Within r2SCAN, NaPO3 (space group R-3c) (+3% biaxial strain parallel to (0001)) (remark: doubtful) is found to have a total energy per atom referenced to zero strain of 5.837 meV per atom.
Pb7SSe3Te3 (space group Cm) (under +1.5% shear between [100] and [010]) was studied in r2SCAN (remark: doubtful: the cells may differ in a second way, such as a distortion that only some of them made, so their differences needn't come from the stated change), where its total energy per atom referenced to zero strain equals -2.236 meV per atom and its shear stress component equals 0.193 GPa.
ZrTaC2 (space group Pmm2) (-1.5% biaxial strain parallel to (001)) was studied in PBEsol (remark: doubtful), where its total energy per atom referenced to zero strain equals 10.57 meV per atom.
alpha-Si3N4 (space group P31c) (-0.5% biaxial strain parallel to (0001)) was studied in PBE, where its total energy per atom referenced to zero strain equals 0.804 meV per atom and its mean biaxial stress (tension positive) equals -2.337 GPa.
GeSi3 (space group P3m1) (+2% biaxial strain parallel to (10-10)) was studied in PBE, where its total energy per atom referenced to zero strain equals 9.891 meV per atom and its mean biaxial stress (tension positive) equals 3.609 GPa.
Within GFN1-xTB (tight binding), hcp Ag (-1.5% biaxial strain parallel to (0001)) is found to have a total energy per atom referenced to zero strain of 4.002 meV per atom and a mean biaxial stress (tension positive) of -2.370 GPa.
Within PET-OMat-S (machine-learned potential), HfV3Si8 (space group Amm2) (uniaxial [001] strain of -1.5%) is found to have a total energy per atom referenced to zero strain of 1.654 meV per atom and an applied uniaxial stress (σ > 0 for tension) of -2.593 GPa.
Bi2Te2Se (space group R-3m) (-1% biaxial strain in the (0001) plane) was studied in PET-OMat-S+D3(BJ) (machine-learned potential), where its total energy per atom referenced to zero strain equals 1.064 meV per atom and its mean biaxial stress (tension positive) equals -0.493 GPa.
Within EAM (force field), Fe7Co4Ni3 (space group P4/mmm) (uniaxial [001] strain of -0.75%) is found to have a total energy per atom referenced to zero strain of 0.102 meV per atom and an applied uniaxial stress (σ > 0 for tension) of -0.380 GPa.
Within rigid-ion Morse (force field), Ba2SnTiO6 (space group P4/mmm) (+1.6% biaxial strain parallel to (001)) is found to have a total energy per atom referenced to zero strain of 5.325 meV per atom and a mean biaxial stress (tension positive) of 3.864 GPa.
ε-Fe2N-type W2C (-1.5% biaxial strain parallel to (0001)) was studied in PET-OMAD-S (machine-learned potential), where its total energy per atom referenced to zero strain equals 5.647 meV per atom and its mean biaxial stress (tension positive) equals -4.870 GPa.
Within CHGNet 0.3.0 (machine-learned potential), InGa2As3 (space group I-4m2) (-0.8% biaxial strain parallel to (001)) is found to have a total energy per atom referenced to zero strain of 0.253 meV per atom and a mean biaxial stress (tension positive) of -0.191 GPa.
Within PET-OMat-S (machine-learned potential), A15 Nb3Al (space group Pm-3n) (+1% uniaxial strain along [110]) is found to have a total energy per atom referenced to zero strain of 0.585 meV per atom and an applied uniaxial stress (σ > 0 for tension) of 0.999 GPa.
Within PET-MAD-S 1.6 (machine-learned potential), 2H-SiC (+2.4% biaxial strain in (10-10), no Poisson relaxation) is found to have a total energy per atom referenced to zero strain of 19.05 meV per atom and a mean biaxial stress (tension positive) of 11.80 GPa.
Within PET-OMat-S (machine-learned potential), In2GaSb3 (space group I-4m2) (+3% biaxial strain in the (001) plane) is found to have a total energy per atom referenced to zero strain of 9.607 meV per atom and a mean biaxial stress (tension positive) of 1.505 GPa.
PdAuSn8 (space group C222) (uniaxial [010] strain of -0.8%) was studied in MACE-MPA-0 (machine-learned potential), where its total energy per atom referenced to zero strain equals 0.212 meV per atom and its applied uniaxial stress (σ > 0 for tension) equals -0.337 GPa.
Within PET-OMat-S (machine-learned potential), In2NSb (space group R3m) (uniaxial [11-20] strain of +0.75%) is found to have a total energy per atom referenced to zero strain of 0.076 meV per atom and an applied uniaxial stress (σ > 0 for tension) of 0.128 GPa.
SnSi2O6 (space group C2) (-0.8% biaxial strain parallel to (001)) was studied in PBEsol, where its total energy per atom referenced to zero strain equals 0.721 meV per atom and its mean biaxial stress (tension positive) equals -0.470 GPa.
Within MACE-MPA-0+D3(BJ) (machine-learned potential), chalcopyrite CuInSe2 (space group I-42d) (-3% uniaxial strain along [001], other dimensions held) is found to have a total energy per atom referenced to zero strain of 5.319 meV per atom and an applied uniaxial stress (σ > 0 for tension) of -2.367 GPa.
Within PET-OMAD-S (machine-learned potential), B2 ScAl (+2.4% biaxial strain parallel to (001)) is found to have a total energy per atom referenced to zero strain of 4.722 meV per atom and a mean biaxial stress (tension positive) of 1.779 GPa.
Sn2PbSi5 (space group Pm) (+3.6% biaxial strain in (001), no Poisson relaxation) was studied in GFN1-xTB (tight binding), where its total energy per atom referenced to zero strain equals 29.06 meV per atom and its mean biaxial stress (tension positive) equals 4.431 GPa.
TiNbSi4 (space group F222) (-2.25% biaxial strain parallel to (001)) was studied in PET-OMat-S (machine-learned potential), where its total energy per atom referenced to zero strain equals 16.00 meV per atom and its mean biaxial stress (tension positive) equals -8.047 GPa.
Within CHGNet 0.3.0 (machine-learned potential), fluorite-type CoSi2 (space group Fm-3m) (+1.2% biaxial strain parallel to (001)) is found to have a total energy per atom referenced to zero strain of 1.308 meV per atom and a mean biaxial stress (tension positive) of 1.738 GPa.
ferroelectric LiTaO3 (+0.5% biaxial strain parallel to (0001)) was studied in PBE, where its total energy per atom referenced to zero strain equals 0.264 meV per atom and its mean biaxial stress (tension positive) equals 1.119 GPa.